First-principles data

compound & system & method & remark & result \\
\hline
indium gallium oxide (amorphous, 2 In per 1 Ga) & O atom (bonded to 1 In and 2 Ga; 2.96 Å from the defect) at an O vacancy (charge 0; the missing O was bonded to 1 In and 2 Ga; nearest metals Ga at 1.5 Å, In at 2.1 Å, Ga at 2.1 Å, In at 3.0 Å and In at 3.5 Å) & LAK on r2SCAN geometries & such values missed their lab check; a learned potential made the glass & ¹⁷O QCC (C_Q) 4.64 MHz \\
amorphous multicomponent oxide with In, Ga and Zn cations in a mole ratio of 3:2:1 & O atom (bonded to 1 In and 2 Ga at 1.87 to 2.07 Å), melt-quench model no. 3, without defects & LAK on r2SCAN geometries & such values missed their lab check; a learned potential made the glass; the sign means little, as η is near 1 & ¹⁷O QCC (C_Q) -4.60 MHz \\
indium gallium oxide (amorphous, 1 In per 5 Ga) & O atom (bonded to 1 In and 2 Ga at 1.87 to 2.12 Å), melt-quench model no. 4, without defects & r2SCAN with semicore states & such values missed their lab check; a learned potential made the glass; the sign means little, as η is near 1 & ¹⁷O QCC (C_Q) -3.41 MHz \\
indium zinc oxide (amorphous, 1 In per 1 Zn) & O atom (bonded to 2 In and 2 Zn; 3.40 Å from the defect) at an O vacancy holding one H (charge -1; as H on metal; the missing O was bonded to 1 In and 3 Zn; nearest metals Zn at 2.2 Å, Zn at 2.2 Å, Zn at 2.2 Å, In at 2.3 Å and Zn at 2.7 Å) & LAK on r2SCAN geometries & such values missed their lab check; a learned potential made the glass; it may ionize in a larger cell; metals trap two of the electrons, and in HSE06 such forms are almost never as stable as charge +1 & ¹⁷O QCC (C_Q) 2.65 MHz \\
amorphous multicomponent oxide with In, Ga and Zn cations in a mole ratio of 2:1:3 & O atom (bonded to 1 In, 1 Ga and 2 Zn; to 1 Ga and 2 Zn without the defect; 3.08 Å from the defect) at an O vacancy (charge 0; the missing O was bonded to 1 Ga and 2 Zn; nearest metals Ga at 1.4 Å, Zn at 1.5 Å, Zn at 2.1 Å, Zn at 3.1 Å and In at 3.5 Å) & LAK on r2SCAN geometries & such values missed their lab check; a learned potential made the glass & ¹⁷O QCC (C_Q) 3.31 MHz \\
amorphous multicomponent oxide with In, Ga and Zn cations in a mole ratio of 1:3:6 & O atom (bonded to 1 Ga and 3 Zn; 3.52 Å from the defect) at interstitial H (charge -1; as H on metal; nearest metals Zn at 1.7 Å, Ga at 1.7 Å, Zn at 2.5 Å, Zn at 2.9 Å and Zn at 3.1 Å) & r2SCAN & such values missed their lab check; a learned potential made the glass; usually not the lowest form at this charge; the sign means little, as η is near 1 & ¹⁷O QCC (C_Q) 2.25 MHz; η (EFG) 0.92 \\
amorphous multicomponent oxide with In, Ga and Zn cations in a mole ratio of 10:1:1 & O atom (bonded to 3 In and 1 Ga; 2.94 Å from the defect) at an O vacancy holding two H (charge +2; as one H on metal and a hydroxyl; the missing O was bonded to 3 In and 1 Ga; nearest metals Ga at 1.8 Å, In at 2.2 Å, In at 2.5 Å, In at 2.8 Å and In at 3.6 Å) & HSE06 on r2SCAN geometries & such values missed their lab check; a learned potential made the glass; includes a lasting rearrangement of the glass & ¹⁷O QCC (C_Q) -2.92 MHz \\
amorphous multicomponent oxide with In, Ga and Zn cations in a mole ratio of 2:3:1 & O atom (bonded to 1 In and 2 Ga; to 2 In and 1 Ga without the defect; 2.90 Å from the defect) at an O vacancy holding one H (charge -1; as H on metal; the missing O was bonded to 3 In; nearest metals In at 1.8 Å, In at 2.3 Å, In at 2.5 Å, Zn at 2.9 Å and Ga at 3.0 Å) & HSE06 on r2SCAN geometries & such values missed their lab check; a learned potential made the glass; metals trap two of the electrons, and in HSE06 such forms are almost never as stable as charge +1 & ¹⁷O QCC (C_Q) 5.71 MHz \\
indium zinc oxide (amorphous, 2 In per 1 Zn) & O atom (bonded to 2 In and 2 Zn; 3.17 Å from the defect) at interstitial H (charge -1; as a hydroxyl; nearest metals Zn at 2.4 Å, Zn at 2.5 Å, Zn at 2.5 Å, Zn at 2.6 Å and In at 3.0 Å) & r2SCAN & such values missed their lab check; a learned potential made the glass; it may ionize in a larger cell; metals trap two of the electrons, and in HSE06 such forms are almost never as stable as charge +1 & ¹⁷O QCC (C_Q) 1.98 MHz; η (EFG) 0.57 \\
indium gallium oxide (amorphous, 3 In per 1 Ga) & O atom (bonded to 4 In; 2.81 Å from the defect) at interstitial H (charge -1; as H on metal; nearest metals In at 1.8 Å, In at 2.1 Å, In at 2.8 Å, In at 2.9 Å and In at 3.5 Å) & HSE06 on r2SCAN geometries & such values missed their lab check; a learned potential made the glass; usually not the lowest form at this charge; the sign means little, as η is near 1 & ¹⁷O QCC (C_Q) -2.52 MHz \\
gallium zinc oxide (amorphous, 1 Ga per 2 Zn) & O atom (bonded to 1 Ga and 2 Zn; to 1 Ga and 3 Zn without the defect; 2.76 Å from the defect) at an O vacancy with one H 2.8 Å away (charge -1; as H on metal; the missing O was bonded to 3 Ga; the metals nearest to the vacant site are Ga at 1.5 Å, Ga at 1.6 Å, Ga at 2.5 Å, Zn at 3.3 Å and Zn at 3.7 Å) & LAK on r2SCAN geometries & such values missed their lab check; a learned potential made the glass; metals trap two of the electrons, and in HSE06 such forms are almost never as stable as charge +1 & ¹⁷O QCC (C_Q) 4.96 MHz \\
gallium zinc oxide (amorphous, 2 Ga per 1 Zn) & O atom (bonded to 2 Ga and 1 Zn; 3.02 Å from the defect) at interstitial H (charge -1; as H on metal; nearest metals Zn at 1.7 Å, Ga at 1.7 Å, Ga at 2.8 Å, Ga at 3.0 Å and Ga at 3.4 Å) & HSE06 on r2SCAN geometries & such values missed their lab check; a learned potential made the glass; usually not the lowest form at this charge & ¹⁷O QCC (C_Q) 5.14 MHz \\
amorphous In-Ga oxide (In:Ga = 1:1) & O atom (bonded to 3 Ga; 1.52 Å from the defect) at an O vacancy (charge +2; the missing O was bonded to 1 In and 2 Ga; nearest metals Ga at 1.7 Å, Ga at 1.8 Å, In at 2.1 Å, Ga at 2.9 Å and Ga at 3.2 Å) & r2SCAN & such values missed their lab check; a learned potential made the glass; includes a lasting rearrangement of the glass & ¹⁷O QCC (C_Q) 4.58 MHz; η (EFG) 0.43 \\
amorphous In-Zn oxide (In:Zn = 1:3) & O atom (bonded to 2 In and 2 Zn; 3.39 Å from the defect) at an O vacancy (charge 0; the missing O was bonded to 2 In and 2 Zn; nearest metals In at 1.5 Å, In at 2.0 Å, Zn at 2.5 Å, Zn at 2.9 Å and Zn at 3.0 Å) & r2SCAN & such values missed their lab check; a learned potential made the glass; includes a lasting rearrangement of the glass & ¹⁷O QCC (C_Q) 4.38 MHz; η (EFG) 0.27 \\
gallium zinc oxide (amorphous, 1 Ga per 1 Zn) & O atom (neighbours Ga at 1.88 Å (which has 4 O), Zn at 1.91 Å (4 O), Zn at 1.94 Å (4 O), Zn at 2.35 Å (4 O); 2.41 Å from the defect) at interstitial H (charge -1; as H on metal; nearest metals Zn at 1.7 Å, Ga at 1.8 Å, Zn at 2.6 Å, Ga at 2.7 Å and Zn at 2.7 Å) & r2SCAN & such values missed their lab check; a learned potential made the glass; usually not the lowest form at this charge & ¹⁷O QCC (C_Q) 3.46 MHz; η (EFG) 0.40 \\
indium zinc oxide (amorphous, 1 In per 5 Zn) & O atom (bonded to 2 In and 2 Zn; 3.35 Å from the defect) at an O vacancy (charge 0; the missing O was bonded to 2 In and 2 Zn; nearest metals In at 1.2 Å, Zn at 2.0 Å, In at 2.5 Å, Zn at 2.7 Å and Zn at 3.6 Å) & LAK on r2SCAN geometries & such values missed their lab check; a learned potential made the glass & ¹⁷O QCC (C_Q) 4.02 MHz \\
amorphous multicomponent oxide with In, Ga and Zn cations in a mole ratio of 3:1:1 & O atom (bonded to 2 In and 2 Ga at 1.85 to 2.28 Å), melt-quench model no. 5, without defects & r2SCAN with semicore states & such values missed their lab check; a learned potential made the glass & ¹⁷O QCC (C_Q) 2.31 MHz \\
amorphous Ga-Zn oxide (Ga:Zn = 5:1) & O atom (bonded to 3 Ga at 1.84 to 1.93 Å) (the higher in coupling of 2 such), defect-free, quenched sample 3 & LAK on r2SCAN geometries & such values missed their lab check; a learned potential made the glass & ¹⁷O QCC (C_Q) 5.60 MHz \\
amorphous In-Ga-Zn oxide (In:Ga:Zn = 1:1:2) & O atom (bonded to 1 In, 1 Ga and 2 Zn; 2.63 Å from the defect) at an O vacancy holding one H (charge -1; as H on metal; the missing O was bonded to 1 Ga and 2 Zn; nearest metals Zn at 1.6 Å, Ga at 1.7 Å, Zn at 2.1 Å, Zn at 3.2 Å and Ga at 3.3 Å) & r2SCAN & such values missed their lab check; a learned potential made the glass; it may ionize in a larger cell; metals trap two of the electrons, and in HSE06 such forms are almost never as stable as charge +1 & ¹⁷O QCC (C_Q) -2.54 MHz; η (EFG) 0.53 \\
indium zinc oxide (amorphous, 5 In per 1 Zn) & O atom (bonded to 3 In and 1 Zn; 3.98 Å from the defect) at interstitial H (charge +1; as a hydroxyl; nearest metals Zn at 2.5 Å, In at 2.6 Å, In at 2.6 Å, In at 3.0 Å and Zn at 3.2 Å) & HSE06 on r2SCAN geometries & such values missed their lab check; a learned potential made the glass & ¹⁷O QCC (C_Q) -2.14 MHz \\
amorphous Ga2O3 (a-Ga2O3) & O atom (bonded to 2 Ga; 2.62 Å from the defect) at an O vacancy (charge +2; the missing O was bonded to 3 Ga; nearest metals Ga at 1.9 Å, Ga at 2.1 Å, Ga at 2.4 Å, Ga at 3.5 Å and Ga at 3.5 Å) & HSE06 on r2SCAN geometries & such values missed their lab check; a learned potential made the glass & ¹⁷O QCC (C_Q) 5.91 MHz \\
amorphous multicomponent oxide with In, Ga and Zn cations in a mole ratio of 1:2:1 & O atom (bonded to 1 In and 2 Ga; to 1 In, 2 Ga and 1 Zn without the defect; 2.64 Å from the defect) at an O vacancy (charge +2; the missing O was bonded to 2 In, 1 Ga and 1 Zn; nearest metals In at 2.3 Å, In at 2.5 Å, Ga at 2.5 Å, Zn at 2.5 Å and In at 3.3 Å) & r2SCAN & such values missed their lab check; a learned potential made the glass & ¹⁷O QCC (C_Q) 4.30 MHz; η (EFG) 0.56 \\
amorphous In-Ga-Zn oxide (In:Ga:Zn = 5:1:3) & O atom (bonded to 3 In and 1 Ga; 3.26 Å from the defect) at interstitial H (charge +1; as a hydroxyl; nearest metals In at 2.6 Å, In at 2.6 Å, In at 2.7 Å, In at 2.7 Å and In at 2.8 Å) & r2SCAN & such values missed their lab check; a learned potential made the glass & ¹⁷O QCC (C_Q) -2.40 MHz; η (EFG) 0.46 \\
gallium zinc oxide (amorphous, 1 Ga per 5 Zn) & O atom (bonded to 1 Ga and 3 Zn; 2.91 Å from the defect) at an O vacancy with one H 2.6 Å away (charge -1; as H on metal; the missing O was bonded to 1 Ga and 2 Zn; the metals nearest to the vacant site are Zn at 1.4 Å, Zn at 1.5 Å, Zn at 1.8 Å, Ga at 2.5 Å and Zn at 2.9 Å) & LAK on r2SCAN geometries & such values missed their lab check; a learned potential made the glass; it may ionize in a larger cell; metals trap two of the electrons, and in HSE06 such forms are almost never as stable as charge +1 & ¹⁷O QCC (C_Q) 2.07 MHz \\